When the F-P complex formed by replacing two Cu atoms with one F and one P in cubic Cu [Fm3̄m] (108-site supercell, 3.05 Å apart, on lattice sites 2.53 Å apart, sharing no host neighbours) is calculated with DFT-r2SCAN, the minimum P-Cu distance is 2.44 angstrom and the off-center displacement of P is 0.06 angstrom.